DFT results

When the ligand transfer F* + GeCl4 → Cl* + GeFCl3, which hands Cl to a top In atom (originally bonded to 6 F) on InF3(01-12) (1.17 nm² cell) is calculated with transition-state theory on rev-vdW-DF2//r²SCAN+rVV10 (remark: r2SCAN+rVV10 missed its lab check on barriers), the log10(rate/s⁻¹) per free site, from the gas at 1 Torr and 150 °C is 1.6, the log10(rate/s⁻¹) per free site, from the gas at 1 Torr and 250 °C is 1.5, the log10(rate/s⁻¹) per free site, from the gas at 1 Torr and 350 °C is 1.5, the base-10 logarithm of the forward rate constant in s⁻¹ at 150 °C, with the adsorbed state as the initial state is 10.4, the base-10 logarithm of the forward rate constant in s⁻¹ at 250 °C, with the adsorbed state as the initial state is 10.9 and the base-10 logarithm of the forward rate constant in s⁻¹ at 350 °C, with the adsorbed state as the initial state is 11.2. We ran CCSD(T)//ωB97X-D3(BJ) on the gas-phase ion-pair dissociation e⁻ + ReF2 → ReF⁺ + F⁻ + e⁻ (remark: not checked against measurements) and found that its thermochemical threshold Eth(0 K) is 10.23 eV.